Calculated properties

When Y3Cu9Al2 in No. 71 is calculated with r2SCAN (remark: the crystal is unstable), the energy given off on taking up solid S is 4.99 eV per S atom.

We ran r2SCAN on FeCo5Ga2 in No. 139 (remark: the crystal is unstable) and found that its energy given off on taking up solid S is 1.50 eV per S atom.

When Li3Cu13 in No. 38 is calculated with r2SCAN (remark: the crystal is unstable), the energy given off on taking up solid S is 4.48 eV per S atom.

We ran r2SCAN on β-MoB in No. 63 and found that its energy given off on taking up solid S is 1.11 eV per S atom and its mass that the first step takes up as S is 30.0 %.